Computed values

Task: estimate the TASK on r2SCAN+rVV10 geometries result for Cl-doped HfS2 (P3̅m1), 2.08% Cl_S, 6.2×10²⁰ cm⁻³ (bulk layered crystal, periodic array of neutral dopants, at the undoped r2SCAN+rVV10 lattice, no spin-orbit coupling) (remark: not checked against measurements).
Answer: shift of the valence band edge on doping (aligned at the host's cores) -0.062 eV, spectral weight kept by the valence band edge 97 %, share of the valence band edge on Cl 0.5 %, shift of the conduction band edge on doping (aligned at the host's cores) -0.037 eV, spectral weight kept by the conduction band edge 89 % and share of the conduction band edge on Cl 0.2 %

Q: What does r2SCAN give for a Ga atom (with a share of the trapped electrons; neighbours O at 1.89, 1.92 and 1.98 Å; nearest metal Ga at 2.50 Å; 4.75 Å from the defect) at interstitial H (charge -1; as a hydroxyl; nearest metals Ga at 2.4 Å, Ga at 2.4 Å, Ga at 2.9 Å, Ga at 3.3 Å and Ga at 3.4 Å) in a-Ga2O3 (remark: not checked against measurements; a learned potential made the glass; metals trap two of the electrons; includes a lasting rearrangement of the glass; without the cell's charged background, about 0.2 eV higher per unit of positive charge; with the core hole its sign may differ)?
A: The initial-state Ga 1s binding-energy shift (relative to its element's mean in the defect-free film) is -0.15 eV and the initial-state Ga 1s binding-energy shift (relative to the same atom without the defect) is -0.19 eV.

Task: estimate the r2SCAN ΔSCF on r2SCAN+rVV10 geometries result for an N atom (in C2H6N; bonded to 2 C, and to 2 Zn of the surface) of the adsorbed product of the step Sn(NMe2)4 → Sn(NMe2)3* + NMe2* on clean wurtzite ZnO(10-10) (coverage 0.75 per nm²) (remark: not checked against measurements; the product may have lower forms).
Answer: core-level N 1s binding-energy shift (relative to N bonded to 2 C and Sn in gaseous Sn(NMe2)4) -0.38 eV, initial-state part of the N 1s shift (relative to N bonded to 2 C and Sn in gaseous Sn(NMe2)4) 0.92 eV and final-state (screening) part of the N 1s shift (relative to N bonded to 2 C and Sn in gaseous Sn(NMe2)4) -1.30 eV

Task: estimate the HSE06 result for t-phase ZrO2 (P42/nmc) doped with 3.12% Al (cation-site basis) and 1.56% Cl (anion-site basis) (stress-free, one quasi-random Zr31AlO63Cl cell) (remark: not checked against measurements).
Answer: shortest edge of the pseudocubic cell 5.086 Å, middle edge of the pseudocubic cell 5.086 Å and longest edge of the pseudocubic cell 5.228 Å

Task: estimate the HSE06 result for a Si dangling bond (backed by two N and one O) with Al in place of the Si near the interface of SiO2 on Si3N4 (0.7 Å into the amorphous Si3N4 from interface 2) (remark: one site in one model).
Answer: net spin moment (charge state -2) 0.00 μB, length of the Al atom's shortest bond, to N (charge state -2) 1.867 Å and intrinsic atomic orbital (IAO) charge of the Al atom (charge state -2) 0.31 e

Task: estimate the LAK on r2SCAN geometries result for a Zn atom (bonded to 4 O; 3.33 Å from the defect) at interstitial H (charge +1; as a hydroxyl; nearest metals Zn at 2.2 Å, Zn at 2.5 Å, In at 2.6 Å, In at 2.6 Å and In at 2.8 Å) in amorphous In-Zn-O with In:Zn = 1:2 (remark: such values missed their lab check; a learned potential made the glass).
Answer: quadrupole coupling C_Q of ⁶⁷Zn -8.6 MHz

Task: estimate the DD-r2SCAN + one-dimensional multiphonon theory with HSE06 coupling result for a vacancy of O in alpha-quartz GeO2 (space group P3121) (net spin 1 μB at charge +1 and 0 μB at charge 0, in a metastable form at charge +1) (remark: one charge is never the lowest (negative U); such values missed their lab check badly, and real capture can be far faster).
Answer: direct multiphonon capture cross-section at 300 K (hole capture at charge 0) 7e-18 cm²

Q: What does RPBE//r2SCAN+rVV10 give for the reaction H(surface) + 1/2 Cl2(g) → Cl(surface) + 1/2 H2(g) on Cl-for-H exchanged 4H-SiC(000-1) (6.1 per nm²) starting from one H on every top C (0.98 nm² cell) (remark: r2SCAN+rVV10 missed its lab check on metals; on the hexagonally stacked one of this polytype's two terraces)?
A: The mean reaction energy (from zero up to this coverage) is 0.34 eV.

Task: estimate the transition-state theory with Eckart tunneling on r2SCAN-D4//ωB97X-D3(BJ) result for the gas-phase oxidative addition CuCp + CH3OH → CuH(CH3O)Cp (remark: the same calculation in ωB97M-V missed its lab check on rates; may be far slower at low pressure).
Answer: log10 of the rate constant in cm³ molecule⁻¹ s⁻¹ (100 °C, high-pressure limit) -13.9, log10 of the rate constant in cm³ molecule⁻¹ s⁻¹ (200 °C, high-pressure limit) -13.8, log10 of the rate constant in cm³ molecule⁻¹ s⁻¹ (300 °C, high-pressure limit) -13.7 and log10 of the rate constant in cm³ molecule⁻¹ s⁻¹ (400 °C, high-pressure limit) -13.6

Task: estimate the PBEsol result for the band of the O-H stretch of hydrogen-bonded OH bonded to Si (the higher in wavenumber of 2 such; 2 modes per cell) at the reacting site after the step O-H* + Hf(NMe2)4 → O-Hf(NMe2)3* + HNMe2 on β-Si3N4(0001) with 6.0 OH and 6.0 NH per nm² (1.5 nm² cell) (remark: not checked against measurements; the product may have lower forms; rough, from few k-points).
Answer: infrared intensity (per cell, summed over both in-plane directions) 3800 km/mol

Task: estimate the harmonic transition-state theory on r2SCAN+rVV10//rev-vdW-DF2 result for the elementary step Ti(CH3)Cl3* → TiCl3* + CH3* over the Al termination of Al3Ti(110) in the presence of preadsorbed carbon (10.7 atoms/nm²) (1.4 nm² cell) (remark: the same calculation in rev-vdW-DF2 missed its lab check on clean surfaces' barriers; the surface itself rearranges; the layer rearranges into a lower form than its reference; an adsorbed state may be short-lived; it may split as it lands; the layer has a lower arrangement that the search missed; counts from the reactant's rearranged layer; the top may be too high, as its layer is in a higher form than the reactant's; may include a further rebuilding of the surface).
Answer: log10 of the forward rate constant in s⁻¹ (200 °C) 6.6, log10 of the forward rate constant in s⁻¹ (300 °C) 7.8 and log10 of the forward rate constant in s⁻¹ (400 °C) 8.7

Task: estimate the r2SCAN result for polar orthorhombic (Pca21) HfO2 with Y on 6.25% of the cation sites, Ce on 3.12% of the cation sites and compensating vacancies on 1.56% of the O sites (stress-free, one quasi-random Hf29Y2CeO63 cell) (remark: not checked against measurements).
Answer: mean optical permittivity 4.72